Calculated properties

Q: What does DFT (PBE) give for a (100) slab of argutite (germanium(IV) oxide) (8.9 Å thick layer)?
A: The CBM depth below vacuum is 6.55 eV.